When a supported Nb cluster of 4 atoms on α-SiO2(101) (cristobalite) with 4.9 single SiOH/nm² (most favorable adsorption geometry found, cluster unreacted with the surface) is calculated with rev-vdW-DF2 (remark: the same calculation in r2SCAN+rVV10 missed its lab check; may include a change of the surface itself; rests on an intact structure that is metastable against reacting with the surface; a lower structure may have been missed; the program warned about an electronic state), the cluster binding energy per atom with respect to atoms in vacuum (> 0 if bound) is 4.22 eV.
We ran DFT (PBEsol) on Mn3 supported on H-capped Si(111), with a single H atom per top-layer Si atom (best structure found, including reacted configurations) (remark: the same calculation in r2SCAN+rVV10 missed its lab check; it reacts with the surface, and a lower structure may well be missing; its magnetic state differs between methods) and found that its cluster binding energy per atom with respect to atoms in vacuum (> 0 if bound) is 2.78 eV.
When 4-atom Bi cluster on a free-standing MoS2 monolayer with 1/16 of the top-layer S atoms removed (most favorable adsorption geometry found, cluster unreacted with the surface) is calculated with r²SCAN+rVV10 in VASP (remark: this method missed its lab check), the cluster binding energy per atom with respect to atoms in vacuum (> 0 if bound) is 2.26 eV.
When Nb_5 on clean rutile TiO2(110) (most favorable adsorption geometry found, cluster unreacted with the surface) is calculated with rev-vdW-DF2 (remark: the same calculation in r2SCAN+rVV10 missed its lab check; rests on an intact structure that is metastable against reacting with the surface; the program warned about an electronic state; depends on the slab's thickness), the cluster binding energy per atom with respect to atoms in vacuum (> 0 if bound) is 6.12 eV.
We ran HSE06+D3(BJ)//r²SCAN+rVV10 on cobalt cluster (n = 4) on a bare monoclinic-phase ZrO2(-111) substrate (most favorable adsorption geometry found, cluster unreacted with the surface) (remark: the same calculation in r2SCAN+rVV10 missed its lab check) and found that its cluster binding energy per atom with respect to atoms in vacuum (> 0 if bound) is 2.33 eV and its E_frag (2 + 2 atoms, fragments adsorbed) is 0.78 eV.